formula; symmetry; theory; remark; result
Ge4Te3S; P2/c; r2SCAN+SOC; The undoped crystal's own electrons and holes change the coefficient by 10 μV/K or more up to 10¹⁸ per cm³ at 600 K and up to 10¹⁹ at 900 K, and the second set's often at heavier doping and lower temperature too. Those values hang on the gap, and on giving electrons and holes the same relaxation time. r2SCAN usually makes a gap too narrow. HSE06 gives these bands a gap of 0.65 eV; "electrical conductivity per relaxation time σ/τ of the undoped material at 300 K 0.0015 ×10¹⁸ per Ω m s; electrical conductivity per relaxation time σ/τ of the undoped material at 600 K 0.23 ×10¹⁸ per Ω m s; electrical conductivity per relaxation time σ/τ of the undoped material at 900 K 1.9 ×10¹⁸ per Ω m s"
MgZnW2N4; P-3m1; DFT-HSE06; -; "high-frequency relative permittivity 10.3; refractive index 3.21; linear birefringence 0.913; normal-incidence reflectance below the band gap 0.276; α_el 14.1 Å³ per formula unit"